formula, space group, case, functional, remark, result
"gallium zinc oxide (amorphous, 1 Ga per 5 Zn)", -, "Zn atom (bonded to 4 O; to 5 O without the defect; 2.54 Å from the defect) at an O vacancy (charge +2; the missing O was bonded to 4 Zn; nearest metals Zn at 2.1 Å, Zn at 2.4 Å, Zn at 2.5 Å, Zn at 2.5 Å and Zn at 3.0 Å)", DFT-r2SCAN, such values missed their lab check; a learned potential made the glass, quadrupole coupling C_Q of ⁶⁷Zn -7.7 MHz; field-gradient asymmetry η 0.87
single Zr adatom on a WS2 monolayer, -, -, rev-vdW-DF2, "the same calculation in r2SCAN+rVV10 missed its lab check on barriers; a closer site of lower spin may have been missed; the adatom is metastable, as it's lower once it enters or rearranges the surface", hopping diffusion barrier in the easiest direction 0.588 eV
GaP (gallium phosphide), F-43m, "In_Ga at the P core of the perfect 60° dislocation, Burgers vector 1/2⟨110⟩, line along ⟨110⟩, glide plane (111), core structure: glide set, with a 5/7 ring and a single period, one defect per 15.4 Å of line", HSE06 on r²SCAN geometries, the same calculation in r2SCAN missed its lab check in Si, "binding energy to the dislocation (positive if they attract, Fermi level 0.68 eV above the valence band) 0.54 eV; binding energy to the dislocation (positive if they attract, Fermi level 1.51 eV above the valence band) 0.54 eV"
α-cristobalite SiO2(101) with a surface NH2 density of 4.9 nm⁻², -, "O atom (in O2; bonded to O; accepting an H bond from N) of reacted O3 (split into H2NO (with NH2 from the slab, with no bond to the surface) and O2 (on Si)), adsorbed at an areal density of 0.61/nm²", PBEsol ΔSCF on r²SCAN+rVV10 geometries, "not checked against measurements; one of several forms of this termination; the surface is metastable, as it has a lower form; other products may be lower; less sure, as electrons probably drifted into a level that the hole pulls down", core-level O 1s binding-energy shift (relative to O bonded to 2 O in gaseous O3) -10.46 eV
gas-phase dissociative ionization e⁻ + SnMe(OMe)2 → SnMe(OMe)⁺ + OCH3 + 2 e⁻, -, -, CCSD(T)//ωB97X-D3(BJ), not checked against measurements, thermochemical threshold energy at 0 K 10.00 eV
CH2CCH2 on nickel-terminated δ-Ni2Si(100) (axes b < a < c) with a pre-existing SiCl coverage of 8.6 per nm², -, 1.05 nm² surface supercell, RPBE//rev-vdW-DF2, the same calculation in rev-vdW-DF2 missed its lab check on clean surfaces; the layer has a lower arrangement that the search missed; it binds differently on the clean surface, change in adsorption energy from the clean surface (positive if weaker) 1.00 eV
pristine cobalt (0001) substrate, -, "C atom (bonded to 2 H, C and Ga; C-C 1.52 Å, C-Ga 2.00 Å) of intact adsorbed GaEt3, adsorbed at an areal density of 1.19/nm²", r²SCAN+rVV10, "at best metastable, as a reacted form is lower", shortest bond length C-H 1.09 Å; longest bond length C-H 1.10 Å; height above the adsorbate-free surface's top heavy atom 3.3 Å
manganese-doped silicon (Fd-3m) with a substitutional dopant concentration of 7.7×10²⁰ cm⁻³ (1.56 at.%), -, "neutral dopant in a -43m configuration, repeated periodically, cell clamped at the dopant-free r2SCAN lattice", DFT-r2SCAN, -, mean linear lattice strain if the cell were freed 0.086 %; linear lattice strain per dopant density 1.12 Å³
theta-Al2O3, -, "Hf atom occupying an Al lattice site neighboring a missing Al atom (HfAl–VAl), charge +1, spin 3/2, on the Al site with 4 O at a mean 1.77 Å and the Al site with 4 O at a mean 1.77 Å, about Cs symmetry, nucleus: O with 3 Al at 1.77 to 1.97 Å, 3.81 Å from the atom with the most spin", r²SCAN on HSE06 geometries, the ground state is unsure; in a test radical the isotropic part was over 25% off the all-electron value, isotropic ¹⁷O hyperfine coupling a -18.8 MHz; axial ¹⁷O hyperfine coupling b (A∥ = a + 2b) -12.8 MHz
"indium gallium oxide (amorphous, 1 In per 1 Ga)", -, "O atom (neighbours In at 2.04 Å (which has 5 O), In at 2.06 Å (6 O), In at 2.10 Å (5 O); 2.69 Å from the defect) at an O vacancy (charge 0; the missing O was bonded to 3 In and 1 Ga; nearest metals In at 1.7 Å, Ga at 1.8 Å, In at 2.2 Å, In at 2.6 Å and Ga at 3.0 Å)", r²SCAN with half a core hole, such values missed their lab check; a learned potential made the glass, shift of the onset of the O K-edge absorption (relative to the same atom without the defect) -0.39 eV; shift of the centroid of the O K-edge absorption (relative to the same atom without the defect) 0.06 eV
in-plane Pt diffusion at the Cu(111)/TiN(111) coincidence interface (N-terminated TiN), -, "4:3 surface unit cells, twist angle 30°, in-plane strain in TiN of -2.4% and -2.4%", DFT-PBEsol, the same calculation in r2SCAN missed its lab check; an idealized interface, energy of the substitutional Pt above the most stable state of Pt there 0.00 eV; energy of the pair of substitutional Pt and a vacancy on Cu sites above the most stable state of Pt there 0.42 eV
"(Bi, Li) co-doped CaTiO3 perovskite (1 Bi and 1 Li on Ca sites per 8 f.u.)", -, "cell relaxed to zero stress, most favorable configuration found, in space group Pm, pseudocubic coordinate system with a ≤ b ≤ c", DFT (LDA), "not checked against measurements; the perovskite cell's tilts and polarity may come from its cation order; the cell is polar, so this may be a frozen ferroelectric's response; includes local shifts around the defects", ionic polarization from formal charges 20.3 μC/cm²
bare TiN(100) + 2.8 F/nm², -, "recoil ejection of TiF from the surface, whole TiF group kicked along the outward surface normal, 5 Ti–N bonds to the surface, group's Ti atom 1.82 Å below the topmost atom, 0.71 nm² cell, 0 K", PBEsol on r²SCAN geometries, not checked against measurements, frozen-atom removal energy (to take neutral TiF far away with every atom frozen) 9.22 eV
4H-SiC, -, "Cl atom occupying a C lattice site neighboring a Ti atom occupying a Si lattice site (ClC–TiSi), 4H polytype, charge 0, spin 1/2, on the quasi-cubic site of C and the quasi-cubic site of Si, about Cs symmetry, nucleus: Si with 4 C at 1.83 to 1.90 Å, 3.23 Å from the atom with the most spin, mean of 2 alike", DD-PBE0 on HSE06 geometries, the ground state is unsure; the isotropic part lacks core polarization, isotropic ²⁹Si hyperfine coupling a -12.2 MHz; axial ²⁹Si hyperfine coupling b (A∥ = a + 2b) -0.98 MHz
bare hexagonal La2O3(0001), -, "etch step SF4(g) → F (on 3 La) + SF3 (on 2 La and 1 O), with the surface's La-O formed (SF4 breaking its S-F bond), 1.20 nm² cell", RPBE//r²SCAN+rVV10, not checked against measurements; the adsorbed state is a chemically bound adduct; the path starts from an adduct, adsorption energy before reaction (negative if bound) -0.41 eV
"metal–ferroelectric–metal stack (P4mm PbZr0.5Ti0.5O3 (001) film, TiC (001) electrodes, short-circuited)", -, "16 cation planes thick, ending in (Zr,Ti)O2 below and PbO above, ordered alloy, rock-salt TiC strained to fit the film, abrupt single-domain model, polarized toward the top interface", RPBE on r²SCAN+rVV10 geometries, "the same calculation in HSE06 missed its lab check; the electrode is strained by up to 7.7%; carriers spilled into the film in r2SCAN+rVV10, so barriers and fields reflect a pinned band edge, not the interface", electron barrier (interface that the polarization points away from) 0.84 eV; electron barrier (interface that the polarization points toward) -0.21 eV; hole barrier (interface that the polarization points away from) 1.67 eV; hole barrier (interface that the polarization points toward) 2.72 eV
reactant complex of the gas-phase abstraction Mo((CH3)3CN)2Cl2 + OH → Mo(CH3C(CH2)(CH3)N)((CH3)3CN)Cl2 + H2O, -, 2S+1 = 2, ωB97X-D3(BJ), -, C-H distance (bond that the reaction breaks) 1.10 Å; C-H Mayer bond order (bond that the reaction breaks) 0.96; O-H distance (bond that the reaction forms) 3.31 Å; O-H Mayer bond order (bond that the reaction forms) 0.00
Cu on the Mo site at the tetragonal MoSi2(110)‖bcc Ta(110) coincidence interface, -, "area per solute 1.06 nm², surface cell ratio 3:7, relative rotation 24.7°, residual Ta strain 1.4% / -3.1%", DFT-r2SCAN, "this method missed its lab check; an idealized interface, with no sites tried inside the Ta; the conductor would break within itself first", Rice-Wang change in the work of separation per solute atom (negative if embrittling) (solute on the Ta fracture surface) -0.16 eV; change in the work of separation per area (solute on the Ta fracture surface) -0.02 J/m²
"Si(100)-(2×1), with one H on each dimer atom, after adding 2.5 HCl per nm²", -, "one impact of a neutral 25 eV Ar atom, normal incidence, impact line 0.89 Å from a H atom 0.8 Å below the top and 0.40 Å from a Si atom 2.1 Å below the top, slab at 0 K", r²SCAN molecular dynamics, "not checked against measurements; one trajectory, not a mean", kinetic energy of the reflected Ar 0.96 eV; share of its energy that the reflected Ar keeps 3.8 %; exit angle of the reflected Ar (from the normal) 14 degrees; scattering angle of the reflected Ar (from its incident direction) 166 degrees
Zn4SeS3, P-43m, "Cl on S's site, an ordered alloy", DFT-HSE06, -, "distance from the Cl atom to its nearest neighbour, Zn (charge -1) 2.30 Å; displacement of the Cl atom from the lattice site (charge -1) 0.87 Å"
Rh-Al compound RhAl, Pm-3m, "vacancy-mediated migration of Bi, substitutional on the Al site, paired with V_Al", PBEsol on r²SCAN geometries, not checked against measurements, solute-vacancy binding energy (positive if they attract) 0.80 eV
"gallium zinc oxide (amorphous, 5 Ga per 1 Zn)", -, "H atom (of a hydroxyl; nearest O at 0.990 and 2.52 Å; its O has Ga at 1.88 Å (which has 5 O), Ga at 2.09 Å (5 O)) at interstitial H (charge -1; as a hydroxyl; nearest metals Zn at 2.3 Å, Ga at 2.3 Å, Ga at 2.4 Å, Ga at 2.7 Å and Ga at 3.0 Å)", HSE06 on r²SCAN geometries, "such values missed their lab check, which had only other elements; a learned potential made the glass; metals trap two of the electrons; includes a lasting rearrangement of the glass", quadrupole coupling C_Q of ²H 0.228 MHz; field-gradient asymmetry η 0.07
AlAs (aluminum arsenide), -, "missing As atom (VAs), spin state with total moment 1 μB for defect charge 0 and 0 μB for defect charge -1", DFT-HSE06, one charge is never the lowest (negative U); such values missed their lab check, emission width at 0 K (electron capture at charge 0) 0.23 eV; emission width at 0 K (hole capture at charge -1) 0.21 eV
monoclinic ZrO2, P2_1/c, "vanadium atom occupying a Zr lattice site, spin state with total moment 1 μB for defect charge 0 and 2 μB for defect charge -1", DFT-r2SCAN, "the host also self-traps holes; from an extrapolated curve; such barriers missed their lab check, and real ones can be far lower", classical capture barrier from the configuration-coordinate curves (hole capture at charge -1) 0.42 eV
pristine platinum (111) substrate, -, "O atom (bonded to H and C; donating an H bond to O) of intact adsorbed acetylacetone (enol), adsorbed at an areal density of 0.94/nm²", r²SCAN on r²SCAN+rVV10 geometries, -, "Bader charge of O (ground state) -1.22 e; Bader charge of O (with the core hole, counting its charge) -0.78 e; adsorbate's gain of Bader electrons with the core hole (which overstates the charge transfer) 0.71"
one H2O molecule on free-standing monolayer h-BN with a 13-atom hole (the three rings about one B) whose 9 rim atoms each carry one H, -, -, r²SCAN+rVV10, r2SCAN+rVV10 missed its lab check on the few such cases measured; only a gas that has settled in a well meets a barrier, energy relative to the free gas (at the transition state for passing through) -0.285 eV
"AbC CbA-derived ZrSSe/PtSe2 bilayer with the upper ZrSSe layer translated by 7/12 of the long diagonal, S-Zr-Se from the bottom", -, "in-plane positions lettered from the bottom up, anions as capitals, layers strained to match, AbC AcB corresponds to 1/3", r²SCAN+rVV10, not checked against measurements, energy relative to AbC AcB stacking -5.21 meV per unit cell; interlayer spacing between the facing atomic planes 3.125 Å; electrostatic potential step (vacuum above minus below) -50.4 mV
ZnTe (zinc telluride), -, "O atom occupying a Te lattice site (OTe), neutral charge state, relaxed off-site O, defect density 1e20 cm^-3, relaxation time approximation at 300 K", r²SCAN + T-matrix and Boltzmann transport, this method missed its lab check, phonon frequency (below which 50% of the heat is carried) 0.89 THz; phonon mean free path (below which 50% of the heat is carried) 170 nm
"association of [As(HPO4)(OH)4]⁻ with H3PO4 in aqueous solution, yielding [As(H2PO4)2(OH)4]⁻", -, "ligand, in any protonation state: phosphate", ωB97M-V/C-PCM//B3LYP-D4 with no outer waters, "not checked against measurements, and ωB97M-V/SMD's mean absolute error on binding constants is 9.3 log units", log10 of the equilibrium constant at 25 °C 4.5
ZrO2 in the tetragonal P42/nmc structure with V replacing 3.12% of the cations and N replacing 1.56% of the anions, -, "fully relaxed, single Zr31VO63N SQS", r²SCAN+rVV10, -, volume per cation site 33.53 Å³
Os, P6_3/mmc, "F bound to a monovacancy, F at a site neighboring 3 Os", RPBE on rescaled r²SCAN geometries, not checked against measurements, "binding energy of interstitial F to the vacancy (positive if they attract, without zero-point energy) 5.24 eV; binding energy of interstitial F to the vacancy (positive if they attract, with zero-point energy from r2SCAN) 5.29 eV"
reaction SiH3N(CH3)2* → N(CH3)2* + SiH3* on Si-terminated Mo3Si(110) whose surface already holds 3.7 PF3 per nm², -, 1.35 nm² surface supercell, rev-vdW-DF2, this method missed its lab check on clean surfaces' barriers, "energy of the transition state relative to the gas-phase reactant 0.00 eV; energy of the transition state less that on the clean surface, both relative to the gas 0.73 eV"